Simulation summary

When Hf0.5Zr0.5O2:Ca (Pca2₁, 3.12% cation-site substitution, 1.56% of O sites vacant for charge balance) (clamped to the polar phase's (111) plane at +1% biaxial strain, in its own lowest orientation, one quasi-random Zr16Hf15CaO63 cell) is calculated with HSE06 on r2SCAN+rVV10 geometries (remark: not checked against measurements), the highest occupied level relative to that of the polar Pca2_1 film, aligned at the anions is 0.00 eV and the conduction-band-minimum shift from the polar Pca21 film's value, anion-aligned is 0.00 eV.
We ran RPBE//r2SCAN+rVV10 on the etch step HCl(g) → Cl (on 1 Ir) + H (on 1 O) (HCl splitting its H-Cl bond, starting over Ir and O) on Ir(111), with a quarter layer of O in fcc hollows (2×2) (1.02 nm² cell) (remark: not checked against measurements) and found that its adsorption energy before reaction (negative if bound) is 0.09 eV and its reaction energy with the separated reactants as the zero of energy is -0.48 eV.
We ran harmonic transition-state theory on rev-vdW-DF2 on the reaction cyclo[C(CH2CH3)CH2CH2CHCHCH]* → cyclo[C(CH2CH3)CH2CHCHCHCH]* + H* on Mo(110) (remark: this method missed its lab check on barriers) and found that its log10 of the forward rate coefficient in s⁻¹ at 200 °C is 12.2, its log10 of the forward rate coefficient in s⁻¹ at 300 °C is 12.3, its log10 of the forward rate coefficient in s⁻¹ at 400 °C is 12.5, its log10 kb (s⁻¹ per site, unit coverages) at 300 °C is 6.2 and its log10 of the reactive uptake coefficient per gas-surface collision at T = 300 °C is 0.0.
When the gas-phase dissociation Si(NH2)(OMe)⁻ → Si(OMe) + NH2⁻ is calculated with ωB97M-V//ωB97X-D3(BJ) (remark: not checked against measurements; more diffuse functions might bind the anion more; the ion is at best metastable), the dissociation energy (T = 0 K) is 3.24 eV.
We ran r2SCAN on polar orthorhombic (Pca21) HfO2 with Sc on 6.25% of the cation sites and compensating vacancies on 1.56% of the O sites (stress-free, one quasi-random Hf30Sc2O63 cell) (remark: not checked against measurements) and found that its bulk modulus (Voigt–Reuss–Hill average) is 217 GPa and its shear modulus (Voigt–Reuss–Hill average) is 111 GPa.
We ran r2SCAN+rVV10//rev-vdW-DF2 on solid Ti2(C6H15NSi)2(NMe2)4 (C6H15NSi has SMILES CC[Si]([N-2])(CC)CC) (molecular crystal, space group P21/c, 2 formula units per primitive cell) (remark: the same calculation in rev-vdW-DF2 missed its lab check on differences between like compounds; melting and decomposition are ignored) and found that its log₁₀(P_sat/Pa) at 25 °C is -9.2, its log₁₀(P_sat/Pa) at 200 °C is 0.5, its log₁₀(P_sat/Pa) at 250 °C is 2.1, its log₁₀(P_sat/Pa) at 300 °C is 3.3 and its sublimation temperature T_sub at a vapour pressure of 1 mmHg is 525 K.
When oxygen vacancy defect in a monoclinic-phase HfO2(010) capacitor with top and bottom TiN(001) electrodes and 7.5 more oxygen atoms per nm² (9.2 Å from the electrode's outer plane at interface 2, in the monoclinic HfO2, at a site bonded to 3 Hf, 9.4×10¹³ per cm²) is calculated with HSE06 (remark: one site in one model; another charge is nearly as low), the equilibrium defect charge state at the electrode's Fermi level is 1 e, the number of electrons transferred from the defect to the electrode (Bader) is 0.38 and the nearest Hf-Hf distance spanning the vacancy is 3.42 Å.
When one CO2 molecule in organosilicate glass (SiCOH) with one methyl group to three Si (modelled as Si30C10O55H30) is calculated with transition-state theory on r2SCAN on r2SCAN+rVV10 geometries (remark: not checked against measurements; the glass is a bond-switching model; may hold only below about 10^5 Pa; uncertain by an order of magnitude or more; a real film may be far more permeable; in some cells one of the path's saddles is unconfirmed, so the barrier may be too low), the log10 permeability in mol/(m s Pa) at 25 °C (dilute-gas limit, median of 5 cells) is -24.8.
We ran r2SCAN on an In atom (with a share of the trapped electrons; neighbours O at 2.16, 2.21, 2.33, 2.34 and 2.46 Å; nearest metal In at 2.84 Å; 3.48 Å from the defect) at interstitial H (charge -1; as a hydroxyl; nearest metals Zn at 2.5 Å, Zn at 2.6 Å, Zn at 2.6 Å, In at 2.9 Å and In at 2.9 Å) in amorphous InGaZnO_x (In/Ga/Zn molar ratio 5/1/3) (remark: such values missed their lab check, which had only other elements; a learned potential made the glass; metals trap two of the electrons, and in HSE06 such forms are almost never as stable as charge +1; includes a lasting rearrangement of the glass) and found that its ¹¹⁵In NMR quadrupolar coupling parameter C_Q is 233 MHz and its EFG asymmetry parameter η is 0.59.
We ran r2SCAN+rVV10 on a capacitor stack at 0 V (film: wurtzite Ga0.67Sc0.33N (0001), both electrodes: N-terminated MoN (0001)) (8 cation planes thick, ordered alloy with zigzag chains of the rarer cation, NiAs-type MoN strained to fit the film, abrupt single-domain model, at the interface that the polarization points away from) (remark: not checked against measurements; an electrode reconstructed) and found that its film–electrode spacing, measured from the outermost cations to the first electrode plane is 2.23 Å, its rumpling of the electrode's first atomic plane is 0.19 Å, its Q_Bader/A of the electrode's nearer half is -1.87 e/nm², its average net Bader charge of the outermost N in the film is -1.19 e and its greatest out-of-plane protrusion of the film's N atoms past its interfacial cation layer is 0.80 Å.
When V_O defect in the interface region of a-SiO2 on a-InGaZnO4 (1.2 Å into the amorphous InGaZnO4 from interface 2, at a site bonded to 3 In) is calculated with HISS (remark: one site in one model; a metastable level in HSE06; the same calculation in HSE06 missed its lab check), the +1/0 trap level above the valence band edge of amorphous InGaZnO4 is 2.29 eV.
When slip by 1/6[11-2] on (111) in CdTe (F-43m) (in the glide set, under 3% compressive strain along the plane's normal, counting the work against that constant stress) is calculated with HSE06 on r2SCAN geometries (remark: not checked against measurements), the γus (normal relaxation only) is 571 mJ/m² and the generalised stacking fault energy at complete slip, with relaxation restricted to the normal direction is 14.0 mJ/m².